First-principles data

According to rVV10, trigonal SnLa$_{2}$I$_{2}$ [P$\bar{3}$m1] has an elastic constant C33 of 30.62 GPa, an elastic constant C44 of 9.79 GPa and a Poisson's ratio (Hill average) of 0.294.

According to DFT-PBEsol, tetragonal RuBaP [P4/nmm] has an elastic constant C33 of 32.25 GPa, an elastic constant C44 of 5.06 GPa and a Poisson's ratio (Hill average) of 0.257.

According to DFT-PBEsol, tetragonal Rh$_{5}$Mo$_{4}$W [P4/mmm] has an elastic constant C33 of 507.5 GPa, an elastic constant C44 of 203.7 GPa and a Poisson's ratio (Hill average) of 0.266.

At the DFT-PBEsol level, trigonal Ca$_{4}$Sr$_{2}$Ba [P3m1] shows an elastic constant C33 of 35.09 GPa, an elastic constant C44 of 6.64 GPa, a Poisson's ratio (Hill average) of 0.280, a longitudinal speed of sound in a polycrystal of 3.124 km/s, a transverse speed of sound in a polycrystal of 1.728 km/s and an elastic Debye temperature of 160.1 K.

According to DFT-PBEsol, tetragonal Zn$_{5}$NiTi$_{2}$ [I4/mmm] has an elastic constant C33 of 163.8 GPa, an elastic constant C44 of 103.1 GPa, a Poisson's ratio (Hill average) of 0.323, a longitudinal speed of sound in a polycrystal of 5.157 km/s, a transverse speed of sound in a polycrystal of 2.636 km/s and an elastic Debye temperature of 368.2 K.

According to DFT-PBEsol, Li2RaSnSe4 [I-42m] has an elastic constant C33 of 42.31 GPa, an elastic constant C44 of 15.28 GPa, a Poisson's ratio (Hill average) of 0.293, a longitudinal speed of sound in a polycrystal of 3.286 km/s, a transverse speed of sound in a polycrystal of 1.777 km/s and an elastic Debye temperature of 196.1 K.

At the DFT-PBEsol level, rhombohedral Mn$_{7}$Zr$_{6}$ [R$\bar{3}$m] shows an elastic constant C33 of 248.3 GPa, an elastic constant C44 of 33.60 GPa, a Poisson's ratio (Hill average) of 0.421, a longitudinal speed of sound in a polycrystal of 5.199 km/s, a transverse speed of sound in a polycrystal of 1.922 km/s and an elastic Debye temperature of 262.4 K.

At the r2SCAN+D3(BJ) level, trigonal Sb$_{4}$TeSe$_{3}$Br$_{4}$ [P3m1] shows an elastic constant C33 of 25.07 GPa, an elastic constant C44 of 9.23 GPa, an energy of mixing from SbTeBr and SbSeBr in the P3m1 structure of 1.853 meV/atom and a Poisson's ratio (Hill average) of 0.273.

At the DFT-PBEsol level, tetragonal Au$_{2}$Pd$_{3}$Pt [P4/mmm] shows an elastic constant C33 of 235.4 GPa, an elastic constant C44 of 79.64 GPa, a Poisson's ratio (Hill average) of 0.394, a longitudinal speed of sound in a polycrystal of 4.060 km/s, a transverse speed of sound in a polycrystal of 1.696 km/s and an elastic Debye temperature of 229.6 K.

At the DFT (LDA) level, rhombohedral Ga$_{3}$Zn$_{3}$V [R$\bar{3}$m] shows an elastic constant C33 of 224.2 GPa, an elastic constant C44 of 59.54 GPa, a Poisson's ratio (Hill average) of 0.250, a longitudinal speed of sound in a polycrystal of 5.441 km/s, a transverse speed of sound in a polycrystal of 3.142 km/s and an elastic Debye temperature of 423.9 K.

At the DFT-PBEsol level, tetragonal InAgGeO$_{4}$ [I$\bar{4}$] shows an elastic constant C33 of 56.02 GPa, an elastic constant C44 of 15.74 GPa, a Poisson's ratio (Hill average) of 0.409, a longitudinal speed of sound in a polycrystal of 3.845 km/s, a transverse speed of sound in a polycrystal of 1.510 km/s and an elastic Debye temperature of 201.3 K.

At the DFT-PBEsol level, tetragonal Mo$_{5}$Nb$_{4}$Ta [P4/mmm] shows an elastic constant C33 of 411.5 GPa, an elastic constant C44 of 69.56 GPa, a Poisson's ratio (Hill average) of 0.331, a longitudinal speed of sound in a polycrystal of 5.822 km/s, a transverse speed of sound in a polycrystal of 2.924 km/s and an elastic Debye temperature of 385.1 K.

At the DFT-PBEsol level, hexagonal Sn$_{2}$Pt$_{4}$YCa [P$\bar{6}$m2] shows an elastic constant C33 of 158.5 GPa, an elastic constant C44 of 47.10 GPa, a Poisson's ratio (Hill average) of 0.330, a longitudinal speed of sound in a polycrystal of 3.893 km/s, a transverse speed of sound in a polycrystal of 1.961 km/s and an elastic Debye temperature of 241.8 K.

At the DFT-PBEsol level, tetragonal CoCu$_{2}$Br$_{4}$ [I$\bar{4}$2m] shows an elastic constant C33 of 34.07 GPa, an elastic constant C44 of 17.54 GPa, a largest spin moment on one atom of 2.244 μB, a Poisson's ratio (Hill average) of 0.296, a longitudinal speed of sound in a polycrystal of 2.847 km/s and a transverse speed of sound in a polycrystal of 1.534 km/s.

At the DFT-PBEsol level, tetragonal GaZnHf$_{4}$ [P4/mcc] shows an elastic constant C33 of 149.9 GPa, an elastic constant C44 of 55.65 GPa, a Poisson's ratio (Hill average) of 0.327, a longitudinal speed of sound in a polycrystal of 3.859 km/s, a transverse speed of sound in a polycrystal of 1.957 km/s and an elastic Debye temperature of 244.9 K.

At the DFT-PBEsol level, tetragonal Mn$_{4}$MoV$_{5}$ [P4/mmm] shows an elastic constant C33 of 463.9 GPa, an elastic constant C44 of 68.06 GPa, a Poisson's ratio (Hill average) of 0.331, a longitudinal speed of sound in a polycrystal of 7.009 km/s, a transverse speed of sound in a polycrystal of 3.525 km/s and an elastic Debye temperature of 514.4 K.

At the DFT-PBEsol level, Hf4AuSnN2 [P-6m2] shows an elastic constant C33 of 299.7 GPa, an elastic constant C44 of 100.2 GPa, a Poisson's ratio (Hill average) of 0.286, a longitudinal speed of sound in a polycrystal of 4.632 km/s, a transverse speed of sound in a polycrystal of 2.536 km/s and an elastic Debye temperature of 334.8 K.

At the DFT-PBEsol level, tetragonal Mg$_{2}$GeSe$_{4}$ [I$\bar{4}$2m] shows an elastic constant C33 of 29.81 GPa, an elastic constant C44 of 17.74 GPa, a Poisson's ratio (Hill average) of 0.332, a longitudinal speed of sound in a polycrystal of 3.298 km/s, a transverse speed of sound in a polycrystal of 1.655 km/s and an elastic Debye temperature of 184.1 K.

According to DFT-PBEsol, MgTi2Ga2 [P4/mbm] has an elastic constant C33 of 145.6 GPa, an elastic constant C44 of 109.3 GPa, a Poisson's ratio (Hill average) of 0.215, a longitudinal speed of sound in a polycrystal of 6.263 km/s, a transverse speed of sound in a polycrystal of 3.775 km/s and an elastic Debye temperature of 487.8 K.

At the DFT-PBEsol level, trigonal Cu$_{2}$YLaSi$_{2}$ [P$\bar{3}$m1] shows an elastic constant C33 of 111.9 GPa, an elastic constant C44 of 64.48 GPa, a Poisson's ratio (Hill average) of 0.249, a longitudinal speed of sound in a polycrystal of 5.439 km/s, a transverse speed of sound in a polycrystal of 3.144 km/s and an elastic Debye temperature of 387.6 K.

At the hybrid DFT (HSE06) level, hexagonal AlNb$_{2}$HfC$_{2}$ [P6$_{3}$/mmc] shows an elastic constant C33 of 349.2 GPa, an elastic constant C44 of 160.4 GPa and a Poisson's ratio (Hill average) of 0.211.

According to DFT-PBEsol, tetragonal AuZr$_{4}$As [P4/mcc] has an elastic constant C33 of 179.1 GPa, an elastic constant C44 of 81.43 GPa, a Poisson's ratio (Hill average) of 0.300, a longitudinal speed of sound in a polycrystal of 4.883 km/s, a transverse speed of sound in a polycrystal of 2.609 km/s and an elastic Debye temperature of 320.2 K.

According to DFT-PBEsol, trigonal InB$_{2}$P$_{2}$As [P3m1] has an elastic constant C33 of 241.5 GPa, an elastic constant C44 of 28.34 GPa, a Poisson's ratio (Hill average) of 0.305, a Vickers hardness (empirical estimate) of 6.360 GPa, a longitudinal speed of sound in a polycrystal of 5.650 km/s and a transverse speed of sound in a polycrystal of 2.992 km/s.

At the hybrid DFT (HSE06) level, hexagonal AlSc$_{4}$N$_{3}$ [P6$_{3}$/mmc] shows an elastic constant C33 of 300.4 GPa, an elastic constant C44 of 105.9 GPa and a Poisson's ratio (Hill average) of 0.194.